Simulation summary

PBEsol on r²SCAN+rVV10 geometries gives a free-standing ZrO2 slab (parent phase: monoclinic P21/c, orientation: (-111), cation layers: 6) (bare slab, 2 Sm_Zr + 1 V_O per 44 Å² cell, Sm in the topmost cation layer) (remark: the same calculation in r2SCAN+rVV10 missed its lab check) an E_seg (vs. film center, < 0 favorable) of -1.090 eV per Sm. LDA on r²SCAN+rVV10 geometries predicts that a free-standing HfO2 slab (parent phase: monoclinic P21/c, orientation: (001), cation layers: 6) (2×1, no adsorbates, 2 Sm_Hf + 1 V_O / 53 Å², dopants in the outermost cation layer) (remark: the same calculation in r2SCAN+rVV10 missed its lab check; includes a lasting rearrangement of the host; the doped film is only metastable with the dopants in the middle) has an E_seg (vs. film center, < 0 favorable) of -1.468 eV per Sm.